{"compound": "cubic AlNi", "space_group": "No. 221", "system": "freestanding nanowire (growth direction [100], diameter 1.71 nm), 56-atom Al28Ni28 repeat unit", "method": "RPBE on rescaled r2SCAN geometries", "remark": "this method missed its lab check on elements' work functions", "work function [eV]": 4.37}
{"compound": "gas-phase dissociative ionization e⁻ + ZrCl4(thf) → ZrCl3(thf)⁺ + Cl + 2 e⁻", "system": "thf: tetrahydrofuran", "method": "ωB97M-V//ωB97X-D3(BJ)", "remark": "not checked against measurements", "thermochemical threshold energy at 0 K [eV]": 10.52}
{"compound": "non-crystalline SiO2 with 4.1 surface OH groups per square nanometer", "system": "reaction [C2F3O2]* + Ru(EtCp)2 → EtCp* + [C2F3O2]Ru(EtCp) (Ru(EtCp)2 = bis(ethylcyclopentadienyl)ruthenium) at a full inhibitor layer of CF3COOH (bound by CF3COOH + OH* → C2O2F3* + H2O; 3.4 per nm²), 1.45 nm² periodic slab, gas held at 10 Pa", "method": "transition-state theory on ωB97M-V//r2SCAN+rVV10", "remark": "not checked against measurements; crowded by its periodic images; from a constrained structure, not a true saddle; one patch of a glass that a learned potential made; the slab has a lower form; with estimated vibrations", "Arrhenius activation energy of the reaction from the adsorbed state (250 °C) [eV]": 3.57, "log10 of the rate constant of the reaction from the adsorbed state in s⁻¹ (250 °C)": -23.3}
{"compound": "the reaction WHCl4* → WCl4* + H* on W(110)", "method": "optB88-vdW//rev-vdW-DF2", "remark": "this method puts whole depositions too far uphill", "reaction energy (each species adsorbed separately) [eV]": -0.27}
{"compound": "amorphous InGaZnO4", "system": "In atom (bonded to 6 O; 3.83 Å from the defect) at interstitial H (charge -1; as H on metal; nearest metals Zn at 1.7 Å, Ga at 1.9 Å, In at 3.0 Å, In at 3.3 Å and Zn at 3.4 Å)", "method": "LAK on r2SCAN geometries", "remark": "such values missed their lab check, which had only other elements; a learned potential made the glass; usually not the lowest form at this charge", "quadrupole coupling C_Q of ¹¹⁵In [MHz]": 153}
{"compound": "gaseous Te(iPr)Cl⁻", "system": "doublet, anion of: chloro(isopropyl)tellurium", "method": "ωB97X-D3(BJ)", "Te-C distance (center to ligand) [Å]": 2.153, "Te-Cl distance [Å]": 2.927, "C-Te-Cl angle [degrees]": 85}
{"compound": "amorphous mixed oxide of indium, gallium and zinc in the atomic proportions 4:2:3", "system": "In atom (with a share of the trapped electrons; neighbours O at 2.08, 2.11 and 2.13 Å; nearest metal Zn at 2.63 Å; 3.43 Å from the defect) at interstitial H (charge -1; as a hydroxyl; nearest metals Zn at 2.3 Å, Zn at 2.3 Å, Zn at 2.5 Å, In at 2.7 Å and In at 3.1 Å)", "method": "r2SCAN ΔSCF", "remark": "not checked against measurements; a learned potential made the glass; it may ionize in a larger cell; metals trap two of the electrons, and in HSE06 such forms are almost never as stable as charge +1; without the cell's charged background, about 0.2 eV higher per unit of positive charge", "core-level In 3d binding-energy shift (relative to its element's mean in the defect-free film) [eV]": -0.91}
{"compound": "antiparallel bilayer of GaS midway between AbbA BaaB and AbbA CbbC stacking", "system": "stacking listed bottom to top, anions in uppercase", "method": "r2SCAN+rVV10", "remark": "not checked against measurements", "energy relative to AbbA BaaB stacking [meV per unit cell]": 14.40, "interlayer spacing between the facing atomic planes [Å]": 3.308}
{"compound": "the reaction HBr* → Br* + H* on Al-terminated Al3Ta(110)", "method": "harmonic transition-state theory on r2SCAN+rVV10//rev-vdW-DF2", "remark": "the same calculation in rev-vdW-DF2 missed its lab check on barriers", "log10 of the forward rate constant in s⁻¹ (200 °C)": 12.2, "log10 of the forward rate constant in s⁻¹ (300 °C)": 12.2, "log10 of the forward rate constant in s⁻¹ (400 °C)": 12.3, "log10 of the reaction probability per collision from the gas (300 °C)": -0.1}
{"compound": "substitutional N on the S site in freestanding 1T-ZrS2 monolayer", "method": "rev-vdW-DF2", "remark": "depends on the cell's size; a lower bound, as the guest's own compounds aren't counted; not checked against measurements", "formation energy when neutral (Zr-rich, with N from N2 gas) [eV]": -0.92, "formation energy when neutral (S-rich, with N from N2 gas) [eV]": 1.43}
{"compound": "single N-for-O substitution in an amorphous oxide with cation composition In:Ga:Zn = 2:3:1", "system": "host O site with Ga/Zn/Zn/In neighbours originally at 1.91/1.95/1.98/2.20 Å", "method": "HSE06 (relaxed in HSE06)", "remark": "a learned potential made the glass; not checked against measurements, and a related check on crystals missed; one site in one model; includes a lasting rearrangement of the glass", "transition level below conduction band (+1/0) [eV]": 0.80, "transition level above valence band (+1/-1) [eV]": 1.70, "transition level above valence band (+1/0) [eV]": 2.04}
{"compound": "t-phase Hf0.5Zr0.5O2 (space group P42/nmc) with 3.12 cation% Si", "system": "zero stress, one Zr16Hf15SiO64 special quasirandom structure (SQS)", "method": "r²SCAN", "remark": "not checked against measurements; the tetragonal cell is distorted, and is tetragonal only on average", "mean optical permittivity": 4.82}
{"compound": "Ru(0001) (clean surface)", "system": "O atom (in C4CrO4; bonded to C, and to Ru of the surface; O-C 1.21 Å, O-surface Ru 2.24 Å) of reacted Cr(CO)6 (split into C4CrO4 (on Ru) and 2 × CO (on Ru)), surface coverage 0.99 nm⁻²", "method": "RPBE ΔSCF on r2SCAN+rVV10 geometries", "remark": "its lab check passed, but had no case like this; other products may be lower", "core-level O 1s binding energy (from the Fermi level, calibrated to one measured line) [eV]": 531.33}
{"compound": "gas-phase reaction Ge(NMe2)3(OH) → Ge(NMe2)3 + OH", "method": "r2SCAN-D4//PBE0-D3(BJ)", "remark": "not checked against measurements", "bond dissociation enthalpy at 298 K [kJ/mol]": 396.9}
{"compound": "gaseous Ir(acac)(C2H4)", "system": "name: (acetylacetonato)(ethylene)iridium", "method": "binary-encounter-Bethe (BEB) theory on Hartree-Fock orbitals with an ωB97M-V threshold", "remark": "not checked against measurements; Hartree-Fock's electronic state may differ from DFT's", "total electron-impact ionization cross section at 8 eV [Å²]": 0.248, "total electron-impact ionization cross section at 10 eV [Å²]": 0.969, "total electron-impact ionization cross section at 12 eV [Å²]": 2.39, "total electron-impact ionization cross section at 15 eV [Å²]": 4.77, "total electron-impact ionization cross section at 20 eV [Å²]": 9.87, "total electron-impact ionization cross section at 30 eV [Å²]": 17.7}
{"compound": "wurtzite-structure AlN containing 8.33 at.% boron and 8.33 at.% lanthanum relative to total cations", "system": "single-domain, fully relaxed Al40B4La4N48 supercell, one special quasi-random structure", "method": "HSE06", "remark": "the same calculation in r2SCAN+rVV10 missed its lab check", "piezoelectric constant d33 [pm/V]": 7.7, "piezoelectric constant d31 [pm/V]": -3.3, "piezoelectric constant d15 [pm/V]": -4.6, "piezoelectric constant d33,f of a clamped film (along c) [pm/V]": 5.23}
{"compound": "amorphous In-Ga mixed oxide with a molar In-to-Ga ratio of 3:1", "system": "In atom (bonded to 6 O at 2.08 to 2.46 Å), quenched structure 2, no defects", "method": "r2SCAN with semicore states", "remark": "such values missed their lab check, which had only other elements; a learned potential made the glass", "quadrupole coupling C_Q of ¹¹⁵In [MHz]": -267}
{"compound": "4H-SiC", "space_group": "No. 186", "system": "C_i-N_i associate, 4H polytype, charge 0, spin 1/2, about C1 symmetry, nucleus: C with 2 C at 1.43 to 1.50 Å and 1 Si at 1.72 Å, part of the defect and with the most spin", "method": "PBEsol on HSE06 geometries", "remark": "this charge is never the stable one", "isotropic ¹³C hyperfine coupling a [MHz]": 30.9, "axial ¹³C hyperfine coupling b (A∥ = a + 2b) [MHz]": 40.7, "net spin on the atom (in its Voronoi cell) [electrons]": 0.406}
{"compound": "ZrI4 adsorbed on bare Cu(111)", "system": "coverage 1.14 per nm², intact", "method": "r2SCAN+rVV10", "shortest bond from adsorbate Zr to surface Cu [Å]": 2.40, "shortest bond from adsorbate I to surface Cu [Å]": 2.70, "largest change in I-Zr bond length on adsorption [Å]": 0.251}
{"compound": "the gas-phase dissociative ionization e⁻ + TiCl3(OCH2CF3) → TiCl3⁺ + OCH2CF3 + 2 e⁻", "method": "r2SCAN-D4//ωB97X-D3(BJ)", "remark": "not checked against measurements", "thermochemical threshold energy at 0 K [eV]": 12.80}
{"compound": "a-SiCN:H with 39 at.% H (modeled as Si36N22C28H54)", "system": "reaction Si-C + NH3 → Si-NH2 + H-C of one molecule with one Si-C bond, at a representative 1.85 Å Si–C bond, attacked Si coordinated by 1 H, 1 N and 2 C, leaving C by 1 H and 3 Si at 106°, 110° and 116° to the bond", "method": "r2SCAN on r2SCAN+rVV10 geometries", "remark": "barely checked against measurements; the glass is a bond-switching model; other bonds change too; probably about 0.2 eV too low, to judge by coupled cluster on molecules", "transition-state energy (relative to the free gas and the empty glass) [eV]": 3.13, "activation barrier (from the molecule's lowest state beside the bond) [eV]": 3.27}
{"compound": "hydroxylated α-Al2O3(0001), with 15.3 bridging OH per nm²", "system": "Cl atom (bonded to Si; accepting an H bond from O; one of 2 alike) of intact adsorbed SiCl2, coverage 0.73 per nm²", "method": "HSE06 ΔSCF on r2SCAN+rVV10 geometries", "remark": "not checked against measurements", "core-level Cl 2p3/2 binding-energy shift (relative to Cl bonded to Si in gaseous SiCl2) [eV]": -2.96}
{"compound": "a regular Si-O bond near the interface of orthorhombic Hf0.5Zr0.5O2(100) on amorphous SiO2", "system": "0.6 Å into the amorphous SiO2 from interface 1, total charge 0, reaction: among the atoms of Si-O + HF, a step that breaks Hf-O, Hf-O, Si-O, Si-F and O-H and forms Hf-O, Hf-O, Si-F, Si-O and O-H", "method": "RPBE", "remark": "one path at one site in one model; may include a change elsewhere in the stack; not checked against measurements", "reaction energy (final less initial state) [eV]": 1.69}
{"compound": "gas-phase reaction BiMe2(NHMe) → BiMe2 + NHMe", "method": "r2SCAN-D4//PBE0-D3(BJ)", "remark": "not checked against measurements", "bond dissociation enthalpy at 298 K [kJ/mol]": 186.0}
{"compound": "bixbyite In2O3", "space_group": "Ia-3", "system": "Li on In's site, charge -1, spin 1/2, on the In site with 6 O at a mean 2.19 Å, about C1 symmetry, nucleus: O with 1 Li at 2.09 Å and 3 In at 2.15 to 2.18 Å, 2.92 Å from the atom with the most spin", "method": "r2SCAN on HSE06 geometries", "remark": "this charge is never the stable one; in a test radical the isotropic part was over 25% off the all-electron value", "isotropic ¹⁷O hyperfine coupling a [MHz]": -8.36, "axial ¹⁷O hyperfine coupling b (A∥ = a + 2b) [MHz]": -9.71}
{"compound": "ZrO2 in non-crystalline form", "system": "one N2 molecule", "method": "PBE0-D3(BJ) on r2SCAN+rVV10 geometries", "remark": "not checked against measurements; a learned potential made the glass; for the intact gas, which may also react with the glass; in some cells one of the path's saddles is unconfirmed, so the barrier may be too low, or a lower path may be missing", "barrier to permeation (highest point of the easiest path through the glass, relative to the free gas, median over 5 cells) [eV]": 5.17, "barrier to diffusion (highest point of the easiest path through the glass, relative to the lowest site, median over 5 cells) [eV]": 3.62}
{"compound": "gas-phase ion-pair formation e⁻ + SiH(NEt2) → SiH⁻ + NEt2⁺ (rearranged) + e⁻", "method": "r2SCAN-D4//ωB97X-D3(BJ)", "remark": "not checked against measurements", "thermochemical threshold energy at 0 K [eV]": 7.60}
{"compound": "uncovered, distorted (100) face of TaN in its cubic phase", "system": "F atom (in C4F2; bonded to C; one of 2 alike) of reacted hexafluorobutadiene (split into C4F2 (on N and Ta) and 4 × F (on Ta)), surface coverage 0.65 nm⁻²", "method": "r2SCAN ΔSCF on r2SCAN+rVV10 geometries", "remark": "not checked against measurements; the thin slab distorts; the surface is metastable, as it has a lower form; the slab is probably too thin, so it may be 0.4 eV off; other products may be lower", "core-level F 1s binding-energy shift (relative to F bonded to C in gaseous C4F6, 1.35 Å from its heavy neighbour, after adding the adsorbate-free surface's work function) [eV]": -3.96, "initial-state part of the F 1s shift (relative to F bonded to C in gaseous C4F6, 1.35 Å from its heavy neighbour, after adding the adsorbate-free surface's work function) [eV]": -1.30, "final-state (screening) part of the F 1s shift (relative to F bonded to C in gaseous C4F6, 1.35 Å from its heavy neighbour, after adding the adsorbate-free surface's work function) [eV]": -2.66}
{"compound": "the gas-phase reaction W(OiPr)5 → W(OiPr)4 + OiPr", "method": "a collision-limit estimate on PBE0-D3(BJ)", "remark": "not checked against measurements", "log10 of an upper bound on the high-pressure rate constant in s⁻¹ (200 °C)": -15.7, "log10 of an upper bound on the high-pressure rate constant in s⁻¹ (300 °C)": -9.5, "log10 of an upper bound on the high-pressure rate constant in s⁻¹ (400 °C)": -5.2}
{"compound": "reaction 3 Rh(acac)(CO)2(g) + 4 SiH3N(CH3)2(g) → Rh3Si4(s) + 4 CH3NCH2(g) + 3 CH3CCH(g) + 3 CH2CO(g) + 6 CO(g) + 13/2 H2(g) + 3 H2O(g)", "system": "acac: acetylacetonate", "method": "ωB97M-V with measured sublimation enthalpies and rev-vdW-DF2's formation energy of the solid", "remark": "this method missed its lab check", "reaction enthalpy at 298 K [eV]": 9.08}
{"compound": "amorphous mixed oxide of indium, gallium and zinc in the atomic proportions 1:4:1", "system": "O atom (of those within 4 Å) whose 1s level changes most at an O vacancy holding one H (charge -1; with two electrons trapped on metals)", "method": "HSE06 ΔSCF on r2SCAN geometries", "remark": "not checked against measurements; a learned potential made the glass; without the cell's charged background, about 0.2 eV higher per unit of positive charge; some sites may ionize in a larger cell; some sites include a lasting rearrangement of the glass; most sites are probably less stable than at charge +1", "core-level O 1s binding-energy shift (relative to its element's mean in the defect-free film, mean over 6 sites) [eV]": -0.36, "core-level O 1s binding-energy shift (relative to its element's mean in the defect-free film, lowest of 6 sites) [eV]": -0.76, "core-level O 1s binding-energy shift (relative to its element's mean in the defect-free film, highest of 6 sites) [eV]": 0.26}
{"compound": "metathesis reaction MoOCl4 + AlH3 → MoH(O)Cl3 + AlH2Cl in the gas phase", "method": "ωB97X-D3(BJ)", "Mo-Cl distance (reacting bond in the first reactant) [Å]": 2.27, "Mo-Cl Mayer bond order (reacting bond in the first reactant)": 1.09, "Hirshfeld charge on the Mo in the first reactant [e]": 0.82, "Al-H distance (reacting bond in the second reactant) [Å]": 1.59, "Al-H Mayer bond order (reacting bond in the second reactant)": 0.95, "Hirshfeld charge on the Al in the second reactant [e]": 0.49}